First-principles data

- HgMg₄O₅ (C2/m): LAK calculated smallest direct gap 2.720 eV
- Hf₆N₂O (P-31m): HISS lowest Γ-point phonon frequency excluding acoustic modes (imaginary reported as negative) 112.3 cm-1